Calculations on one Xe atom in glassy phosphosilicate network of composition Si32P4O74 with 0.125 P atoms per Si (at one cell's lowest site, centred 3.23 Å from the nearest atom of the undisturbed glass, closest contact Xe to O 3.30 Å) with PBE0-D3(BJ) on r2SCAN+rVV10 geometries (remark: not checked against measurements; the glass is a bond-switching model) yield a dissolution energy (referenced to the free gas, negative if favorable) of -0.31 eV.
With DFT-HSE06, we obtain for hydrogen interstitial near the interface of nitrided SiO2 on polar 4H-SiC surfaces (1.1 Å into the amorphous SiO2 from interface 1, the Si face, (0001), of 4H-SiC against nitrided SiO2, bonded to 1 C at charge +2, bonded to 1 Si at charge -1) (remark: one site in one model; this method missed its lab check; includes rebonding) a vertical +1 → 0 trap level referenced to the VBM of 4H-SiC of 2.51 eV, a reorganization energy in the final charge state, q = +1 → 0 of 0.70 eV, a vertical 0 → +1 trap level referenced to the VBM of 4H-SiC of 0.79 eV, a reorganization energy in the final charge state, q = 0 → +1 of 1.02 eV and a 1D configuration coordinate offset ΔQ, charge states +1/0 of 7.0 amu^½ Å.